DFT results

RPBE + dilute-defect thermodynamics gives an Al-on-Ni antisite (Al(Ni)) in Ni₅Al₃ (Cmmm) (the 4h Ni site, with the a axis shorter than b) (remark: not checked against measurements) an effective formation energy at low temperature (stoichiometric crystal) of 1.43 eV. RPBE + dilute-defect thermodynamics predicts that a vacancy on the Si sublattice (V(Si)) in calcium disilicide (CaSi₂) (R3̄m) (6c silicon site, first neighbor another silicon atom 2.38 Å away) (remark: not checked against measurements) has an effective formation energy at low temperature (stoichiometric crystal) of 0.75 eV. r2SCAN + dilute-defect thermodynamics gives an Al-on-Ru antisite (Al(Ru)) in ruthenium aluminide (RuAl) (Pm3̄m) (remark: not checked against measurements) an effective formation energy at low temperature (stoichiometric crystal) of 0.95 eV. RPBE + dilute-defect thermodynamics gives Au on Al's site in AuAl (P21/m) (the 2e Al site whose nearest neighbor is Au at 2.59 Å, cell with β = 92°) (remark: not checked against measurements) an effective formation energy at low temperature (stoichiometric crystal) of 1.03 eV. RPBE + dilute-defect thermodynamics gives Rh vacancy in RhSi (P213) (remark: not checked against measurements) an effective formation energy at low temperature (stoichiometric crystal) of 1.00 eV. r2SCAN + dilute-defect thermodynamics gives Co on Si's site in CoSi2 (Fm-3m) (remark: not checked against measurements) an effective formation energy at low temperature (stoichiometric crystal) of 2.22 eV. RPBE + dilute-defect thermodynamics gives a vacancy on the Os sublattice (V(Os)) in OsAl (Pm3̄m) (remark: not checked against measurements) an effective formation energy at low temperature (stoichiometric crystal) of 1.34 eV. RPBE + dilute-defect thermodynamics predicts that Si substituting for Nb in an off-center position in niobium disilicide (NbSi₂) (P6₂22) (remark: not checked against measurements) has an effective formation energy at low temperature (stoichiometric crystal) of 3.07 eV. RPBE + dilute-defect thermodynamics predicts that a vacancy on the vanadium sublattice (v(V)) in vanadium trialuminide (Al₃V) (I4/mmm) (tetragonal D0_22-ordered, space group I4/mmm (No. 139)) (remark: not checked against measurements) has an effective formation energy at low temperature (stoichiometric crystal) of 1.19 eV. RPBE + dilute-defect thermodynamics predicts that interstitial Rh in RhAl (Pm-3m) (remark: not checked against measurements; a host atom left its site as it relaxed; may not be converged with the cell's size) has an effective formation energy at low temperature (stoichiometric crystal) of 6.92 eV. r2SCAN + dilute-defect thermodynamics gives the Ti self-interstitial (Tiᵢ) in titanium monosilicide (TiSi) (Pnma) (after kicking one silicon atom out of its site) (remark: not checked against measurements; it's magnetic in only some functionals) an effective formation energy at low temperature (stoichiometric crystal) of 6.00 eV. RPBE + dilute-defect thermodynamics predicts that Cu on Al's site in CuAl (C2/m) (the 4i Al site whose nearest neighbor is Cu at 2.43 Å, cell with β = 125°) (remark: not checked against measurements) has an effective formation energy at low temperature (stoichiometric crystal) of 0.64 eV. r2SCAN + dilute-defect thermodynamics gives the Ti self-interstitial (Tiᵢ) in titanium disilicide (TiSi₂) (Cmcm) (after kicking one silicon atom out of its site) (remark: not checked against measurements) an effective formation energy at low temperature (stoichiometric crystal) of 5.98 eV. r2SCAN + dilute-defect thermodynamics gives a vacancy on the Pt sublattice (V(Pt)) in PtAl (P2₁3) (remark: not checked against measurements) an effective formation energy at low temperature (stoichiometric crystal) of 1.56 eV. r2SCAN + dilute-defect thermodynamics gives the Ni self-interstitial (Niᵢ) in nickel monoaluminide (NiAl) (Pm3̄m) (remark: not checked against measurements; a host atom left its site as it relaxed; may not be converged with the cell's size) an effective formation energy at low temperature (stoichiometric crystal) of 4.26 eV. r2SCAN + dilute-defect thermodynamics gives a vacancy on the Pd sublattice (V(Pd)) in PdAl (P2₁3) (remark: not checked against measurements) an effective formation energy at low temperature (stoichiometric crystal) of 1.64 eV. PBEsol + dilute-defect thermodynamics predicts that a vacancy on the Ni sublattice (V(Ni)) in Ni₂Al₃ (P3̄m1) (remark: not checked against measurements) has an effective formation energy at low temperature (stoichiometric crystal) of 0.68 eV. PBEsol + dilute-defect thermodynamics predicts that an Al-on-Cu antisite (Al(Cu)) in Cu₃Al (Pmmn) (the 4e Cu site, with the a axis shorter than b) (remark: not checked against measurements) has an effective formation energy at low temperature (stoichiometric crystal) of 0.39 eV. r2SCAN + dilute-defect thermodynamics predicts that the Ru self-interstitial (Ruᵢ) in ruthenium monosilicide (RuSi) (Pm3̄m) (remark: not checked against measurements; a host atom left its site as it relaxed; may not be converged with the cell's size) has an effective formation energy at low temperature (stoichiometric crystal) of 8.75 eV. r2SCAN + dilute-defect thermodynamics predicts that a vacancy on the Al sublattice (V(Al)) in Al₄Ca (I4/mmm) (Al(4d) site) (remark: not checked against measurements; a host atom left its site as it relaxed) has an effective formation energy at low temperature (stoichiometric crystal) of 0.71 eV. RPBE + dilute-defect thermodynamics predicts that a Si-on-Ni antisite (Si(Ni)) in nickel disilicide (NiSi₂) (Fm3̄m) (remark: not checked against measurements; the real crystal may never be dilute in its defects) has an effective formation energy at low temperature (stoichiometric crystal) of 0.96 eV. RPBE + dilute-defect thermodynamics predicts that the Si self-interstitial (Siᵢ) in dizirconium silicide (Zr₂Si) (I4/mcm) (remark: not checked against measurements) has an effective formation energy at low temperature (stoichiometric crystal) of 3.77 eV. PBEsol + dilute-defect thermodynamics gives a vacancy on the Pd sublattice (V(Pd)) in Pd₂Al₃ (P3̄m1) (remark: not checked against measurements) an effective formation energy at low temperature (stoichiometric crystal) of 0.91 eV. r2SCAN + dilute-defect thermodynamics gives a Hf-on-Al antisite (Hf(Al)) in Al₃Hf (I4/mmm) (Al on 2b sites, Al3Ti prototype (D0_22)) (remark: not checked against measurements) an effective formation energy at low temperature (stoichiometric crystal) of 0.97 eV.